Calculations on the (001) surface of AlP (space group P42/mnm) (11.7 Å film) with r2SCAN meta-GGA yield a surface energy of 1.0 J/m².
With HSE06 hybrid DFT, we obtain for Ti2In5(100) surface (space group P4/mbm, no. 127) (9.9 Å film) (remark: doubtful: it includes the strain energy of another functional's geometry) a surface energy of 1.2 J/m².
Calculations on the (100) surface of ZrMoSi (space group Pnma) (6.9 Å film) with PET-OMat-S (machine-learned potential) yield a surface energy of 2.6 J/m².
Calculations on the (110) surface of PdNiZnIn (space group F-43m) (10.9 Å film) with DFT-LDA (remark: doubtful: it includes the strain energy of another functional's geometry) yield a surface energy of 1.4 J/m².
With HSE06 hybrid DFT, we obtain for MgCu3Zn2(10-10) surface (space group P63/mmc, no. 194) (10.8 Å film) (remark: doubtful: it includes the strain energy of another functional's geometry) a surface energy of 1.4 J/m².
With EAM (force field), we obtain for the (10-10) surface of Fe2Co (space group P-3m1) (13.7 Å film) a surface energy of 1.9 J/m².
Calculations on the (010) surface of Y2Ni2Sn (space group Immm) (5.6 Å film) with HSE06 hybrid DFT (remark: doubtful: it includes the strain energy of another functional's geometry) yield a surface energy of 1.2 J/m².
Calculations on TiTaIn2(110) surface (space group P4/mmm, no. 123) (4.1 Å film) with SevenNet-0 (machine-learned potential) yield a surface energy of 1.2 J/m².
Calculations on AuCu4(110) surface (space group I4/mmm, no. 139) (7.7 Å film) with PET-MAD-S 1.6 (machine-learned potential) yield a surface energy of 1.5 J/m². When Cu0.8Au0.2 (alloy) is measured, the mean surface energy is 1.16 J/m² (1123 K).
Calculations on Ir2Cu3(10-11) surface (space group R-3m, no. 166) (6.9 Å film) with MACE-MPA-0 (machine-learned potential) yield a surface energy of 2.0 J/m².
Calculations on TaNb5W2(100) surface (space group I4/mmm, no. 139) (4.6 Å film) with HSE06 hybrid DFT (remark: doubtful: it includes the strain energy of another functional's geometry) yield a surface energy of 2.7 J/m².
Calculations on Ca4YSe5(100) surface (space group I4/mmm, no. 139) (8.2 Å film) with DFT (PBEsol) yield a surface energy of 0.9 J/m².